Computed values

Co-doped orthorhombic Pbcn Hf₀.₅Zr₀.₅O₂ with 3.12% of cation sites doped and charge-compensating O vacancies on 1.56% of O sites, stress-free, Zr₁₆Hf₁₅CoO₆₃ SQS supercell, one configuration
functional: PBEsol
remark: not checked against measurements
smallest pseudocubic lattice constant: 4.947 Å
intermediate edge length of the pseudocubic cell: 5.198 Å
longest pseudocubic lattice parameter: 5.676 Å

gaseous GeCl2(C2H4), name: dichloro(ethylene)germanium
functional: ωB97X-D3(BJ)
germanium–chlorine distance (centre to ligand): 2.203 Å
shortest Ge–C bond length (central atom to ligand): 2.755 Å
longest Ge(center)–C(ligand) distance: 2.871 Å
smallest C2H4-Ge-Cl angle: 87 degrees
largest C2H4-Ge-Cl angle: 92 degrees
Cl–Ge–Cl angle: 99 deg

dissociation of adsorbed hfac into CF₃C(O)CC(CF₃)O* and H* on Cu(111), hfac: hexafluoroacetylacetonate
functional: r2SCAN+rVV10//rev-vdW-DF2
remark: the same calculation in rev-vdW-DF2 missed its lab check
forward activation barrier from the adsorbed reactant: 1.15 eV

the aqueous oxidation of the Si-Si bond of Si(SiH3)2F-SiH3 (a cluster model of silicon) by peracetic acid, 3 further explicit waters, etchant at 1 mol/L, multistep oxidation
functional: LC-ωPBE-D3(BJ)/SMD//B3LYP-D4
remark: this method missed its lab check
Gibbs energy of activation at 25 °C taken as the largest increase from the reactants or any preceding minimum: 97.7 kJ/mol
log10 of the per-bond transition state theory rate in s⁻¹ at 25 °C in 1 M etchant: -4.3

gas-phase dissociation GaMe2(NEt2)⁻ → GaMe2 + NEt2⁻
functional: ωB97M-V//ωB97X-D3(BJ)
remark: not checked against measurements; the ion is at best metastable
E_diss at 0 K: 2.45 eV

amorphous In-Ga-Zn oxide (In:Ga:Zn = 2:2:1), In atom (bonded to 5 O; 2.90 Å from the defect) at interstitial H (charge -1; as a hydroxyl; nearest metals In at 2.5 Å, In at 2.7 Å, Ga at 2.8 Å, In at 2.8 Å and In at 2.9 Å)
functional: r2SCAN
remark: such values missed their lab check, which had only other elements; a learned potential made the glass; metals trap two of the electrons, and in HSE06 such forms are almost never as stable as charge +1
quadrupole coupling constant C_Q of ¹¹⁵In: -345 MHz
asymmetry ηQ of the quadrupole coupling tensor: 0.45

O vacancy–H complex near the amorphous Al₂O₃/bixbyite In₂O₃(001) interface, in bixbyite In₂O₃, 4.7 Å from interface 1
functional: r2SCAN
remark: one site in one model; a metastable level in HSE06; the passivant doesn't stay bonded at the defect; the same calculation in HSE06 missed its lab check
(+2/+1) charge-transition level measured from the valence-band top of bixbyite In₂O₃: 0.63 eV

clean (0001) facet of Ru, reaction Ru(chd)(CO)3 → Ru(chd)(CO)2* + CO* (Ru(chd)(CO)3 = tricarbonyl(1,3-cyclohexadiene)ruthenium) at a full inhibitor layer of (dimethylamino)trimethylsilane (bound by SiMe3(NMe2) → SiC5H14N* + ½ H2; 1.9 per nm²), less one molecule per cell,, 1.57 nm² periodic slab model
functional: r2SCAN+rVV10
remark: the inhibitors move aside, over an unknown barrier
Bader partial charge on the reacting C atom in the transition-state structure: 0.70 e

indium zinc oxide (amorphous, 1 In per 2 Zn), O atom (bonded to 3 In and 1 Zn; 1.74 Å from the defect) at interstitial H (charge -1; as a hydroxyl; nearest metals Zn at 2.4 Å, Zn at 2.5 Å, In at 2.6 Å, In at 2.6 Å and In at 2.8 Å)
functional: r2SCAN
remark: such values missed their lab check; a learned potential made the glass; it may ionize in a larger cell; metals trap two of the electrons, and in HSE06 such forms are almost never as stable as charge +1; includes a lasting rearrangement of the glass
C_Q(¹⁷O): 2.75 MHz
asymmetry ηQ of the quadrupole coupling tensor: 0.12

gas-phase dissociative ionization e⁻ + ZrCpCl → ZrCl⁺ + Cp + 2 e⁻
functional: r2SCAN-D4//ωB97X-D3(BJ)
remark: not checked against measurements
thermochemical onset at 0 K: 11.42 eV

gas-phase dissociative electron attachment e⁻ + ReO(OMe) → Re(OMe)⁻ + O
functional: PBE0-D3(BJ)//ωB97X-D3(BJ)
remark: not checked against measurements
thermochemical onset at 0 K: 6.09 eV

amorphous In-Ga-Zn oxide (In:Ga:Zn = 2:3:1), O atom (bonded to 1 In, 1 Ga and 1 Zn; 3.53 Å from the defect) at an O vacancy holding two H (charge +2; as one H on metal and a hydroxyl; the missing O was bonded to 2 In, 1 Ga and 1 Zn; nearest metals Ga at 1.8 Å, In at 2.2 Å, Zn at 2.5 Å, In at 2.5 Å and In at 3.6 Å)
functional: r2SCAN
remark: such values missed their lab check; a learned potential made the glass
C_Q(¹⁷O): 5.24 MHz
asymmetry ηQ of the quadrupole coupling tensor: 0.70

bare W(110), reaction SiMe2(C2H4CF3)(NMe2) → SiC6H13NF3* + CH3* (SiMe2(C2H4CF3)(NMe2) = (dimethylamino)dimethyl(3,3,3-trifluoropropyl)silane), 1.13 nm² cell
functional: r2SCAN+rVV10
remark: this method missed its lab check on barriers
activation energy Ea referenced to the adsorbed state: 0.79 eV
apparent barrier (transition state vs. separated reactants): -0.74 eV

Al2 Ca1 [#227]
functional: PBEsol + defect scattering theory
remark: not checked against measurements; this defect holds the excess only below a site fraction of about 4e-09 at 400 °C
Δρ0 per at.% excess Ca, Al-vacancy-compensated, dilute limit: 47.4 μΩ·cm

a-In–Ga–Zn–O with cation ratio In:Ga:Zn = 2:1:1, Zn atom (bonded to 4 O at 1.91 to 2.02 Å), pristine, quenched model 2
functional: r2SCAN
remark: such values missed their lab check; a learned potential made the glass
⁶⁷Zn quadrupole coupling C_Q (eQV_zz/h): -19.0 MHz
asymmetry ηQ of the quadrupole coupling tensor: 0.69

P42/nmc-phase Hf₀.₅Zr₀.₅O₂ whose cation sites are 3.12% Mg and whose O sites are 1.56% vacant, the vacancies compensating the dopant, coherent with the (111) plane of the polar phase at -1% biaxial strain, in its own most stable orientation, one SQS supercell (Zr₁₆Hf₁₅MgO₆₃)
functional: LDA
remark: the same calculation in r2SCAN+rVV10 missed its lab check; the tetragonal cell is distorted, and is tetragonal only on average
mean static dielectric constant at fixed strain: 44.8
out-of-plane static permittivity at fixed strain, fourfold axis about 55° from the film normal: 55.1
smallest principal component of the clamped static dielectric tensor: 22.2
middle principal static relative permittivity at fixed strain: 41.5
ε_max^S (static, largest principal value): 70.7

isolated neutral Fe–Ru diatomic system, lowest-energy electronic state found
functional: scalar-relativistic r2SCAN
E(next) − E(lowest) for the electron configurations found at R = 1.3 Å: 0.21 eV
E(next) − E(lowest) for the electron configurations found at R = 1.4 Å: 0.23 eV
E(next) − E(lowest) for the electron configurations found at R = 1.5 Å: 0.01 eV
E(next) − E(lowest) for the electron configurations found at R = 1.6 Å: 0.32 eV
E(next) − E(lowest) for the electron configurations found at R = 1.8 Å: 0.34 eV
E(next) − E(lowest) for the electron configurations found at R = 2 Å: 0.43 eV

Al1 N2 Ti1 [#141], molybdenum substitutional on titanium, chemically ordered alloy
functional: optB86b-vdW on r2SCAN geometries
remark: not checked against measurements
solution energy of Mo relative to bulk Mo and bulk Ti: 2.76 eV

amorphous SiO₂ surface with F at an areal density of 4.1 atoms/nm², O atom (in C4H8O; bonded to C, and to Si of the surface) of reacted butanal (inserted into a surface Si-O bond), at a coverage of 0.69/nm²
functional: r2SCAN+rVV10
remark: one small patch, and a learned potential made the glass; the surface is metastable, as it has a lower form; other products may be lower
length of the O–C bond: 1.41 Å
oxygen–silicon bond distance to the surface: 1.60 Å
height above the topmost non-hydrogen atom of the adsorbate-free surface: -1.2 Å

the reaction CH3CH* → CH3* + CH* on N-terminated ε-TaN(10-11)
functional: harmonic transition-state theory on r2SCAN+rVV10//rev-vdW-DF2
remark: the same calculation in rev-vdW-DF2 missed its lab check on barriers
base-10 logarithm of the forward reaction rate constant in s⁻¹ at 200 °C: 6.8
base-10 logarithm of the forward reaction rate constant in s⁻¹ at 300 °C: 7.9
base-10 logarithm of the forward reaction rate constant in s⁻¹ at 400 °C: 8.7
log10 of the reverse rate constant in s⁻¹ at 300 °C, per site at unit coverages: -0.2

the reaction Ti(N(CH3)2)2Cp(NH)* + H* → Ti(N(CH3)2)Cp(NH)* + HN(CH3)2* on N/Ti-terminated TiN(100)
functional: rev-vdW-DF2
remark: this method missed its lab check
Ea relative to separately adsorbed reactants: 0.99 eV

trimethylindium adsorbed on clean Cu₂O(111), 0.81 intact molecules per nm²
functional: r2SCAN+rVV10
remark: partly dissociated, with a bond stretched by over 18%; the surface is metastable, as it has a lower form
net charge of the adsorbed species by Bader partitioning: 0.23 e
adsorption-induced vacuum level shift: -0.56 eV

3C-SiC [F-43m], Cd on C's site, charge +1, 3 unpaired electrons, no free-carrier scattering, 1e20 defects/cm³
functional: HSE06 (partly with r2SCAN force constants) + T-matrix and Boltzmann transport
remark: the same calculation in r2SCAN missed its lab check on dopants that give free carriers; leaves out scattering by the defect's spin or reorientation; from a small supercell, whose images affect the defect strongly
mean inverse phonon lifetime at 2 THz from the defect mass difference alone: 1.1 ns⁻¹
mean inverse phonon lifetime at 3 THz from the defect mass difference alone: 8.6 ns⁻¹
mean inverse phonon lifetime at 4 THz from the defect mass difference alone: 61 ns⁻¹
mean inverse phonon lifetime at 6 THz from the defect mass difference alone: 330 ns⁻¹
mean inverse phonon lifetime at 8 THz from the defect mass difference alone: 86 ns⁻¹
mean inverse phonon lifetime at 12 THz from the defect mass difference alone: 71 ns⁻¹

NH₂/NH-terminated β-Si₃N₄(0001) with 6.0 NH₂ nm⁻² and 6.0 NH nm⁻², F atom (bonded to B; one of 3 alike) of intact adsorbed BF3, at a coverage of 0.67/nm²
functional: HSE06 ΔSCF on r2SCAN+rVV10 geometries
remark: its lab check passed, but had no case like this
BE(F 1s) relative to E_vac of the surface prior to adsorption (single-line experimental calibration): 689.69 eV